formula, space group, system, functional, remark, ⁹¹Zr isotropic hyperfine coupling constant [MHz]
monoclinic ZrO2, P21/c, "Ga on Zr's site next to N on O's site, charge +3, spin 1/2, on the O site with 3 Zr at a mean 2.09 Å, about C1 symmetry, nucleus: Zr with 6 O at 2.00 to 2.29 Å and 1 N at 2.79 Å, 2.79 Å from the atom with the most spin", DD-PBE0 on HSE06 geometries, the isotropic part is numerically unsure by about 3 MHz; the isotropic part lacks core polarization, 6.70